Calculated properties

| Crystal | Space group | System | Theory | Result |
|---|---|---|---|---|
| hexagonal Y2Ag2Te | P-6m2 | - | LDA | volume 24.7 Å³ per atom |
| tetragonal RbIn2IBr2 | I4/mmm | - | r²SCAN | highest zone-centre vibration of the computed cell 118.2 cm⁻¹ |
| KTlAgTaSe4 | I222 | - | DD-r2SCANH | calculated smallest direct gap 3.009 eV |
| triclinic ordered Mo0.75W0.25O3 | P1 | +1.5% biaxial strain in the (001) plane | r²SCAN | static dielectric constant 19.4 |